Within r2SCANh, HfWO5 (space group P-1) is found to have a volume of 12.1 Å³/atom. InGa3O6 (space group R-3) was studied in r²SCAN, where its volume equals 10.4 Å³/atom.